Simulation summary

Formula & Space group & System & Method & Remark & Result \\
\hline
HfB2 (hafnium diboride) & P6/mmm, #191 & AlB2-type structure, in shear on (10-10) along [-12-10], other stresses relaxed & GGA-PBEsol & - & true shear stress at a shear strain of 21% 45.0 GPa; true shear stress at a shear strain of 21.9% 45.2 GPa; true shear stress at a shear strain of 22.8% 45.2 GPa; true shear stress at a shear strain of 23.6% 44.5 GPa; true shear stress at a shear strain of 24.5% 43.4 GPa \\
NbN (niobium nitride) & P-6m2, #187 & Rh diffusion by exchange with a vacancy, on N's site, paired with a vacancy of N & optB86b-vdW on r2SCAN geometries & the same calculation in r2SCAN missed its lab check; an upper bound & diffusion activation energy at constant vacancy concentration 2.37 eV \\
zinc-blende SiGe & F-43m, #216 & Pd-for-Si substitution, an ordered alloy, charge +1, spin 1/2, about C3v symmetry, nucleus: Ge with 3 Si at 2.39 Å and 1 Pd at 2.43 Å, with the most spin & DD-PBE0 on HSE06 geometries & sensitive to the k-mesh & spin-up minus spin-down electron count in the atom's Voronoi cell 0.226 electrons \\
a-In–Ga–Zn–O with cation ratio In:Ga:Zn = 1:3:2 & - & Ga atom (bonded to 4 O; 2.82 Å from the defect) at interstitial H (charge -1; as a hydroxyl; nearest metals Ga at 2.3 Å, Zn at 2.4 Å, Zn at 2.7 Å, In at 2.8 Å and Ga at 2.8 Å) & r²SCAN & such values missed their lab check; a learned potential made the glass; metals trap two of the electrons, and in HSE06 such forms are almost never as stable as charge +1; includes a lasting rearrangement of the glass & quadrupole interaction constant C_Q of the ⁷¹Ga nucleus -10.0 MHz; EFG tensor asymmetry 0.82 \\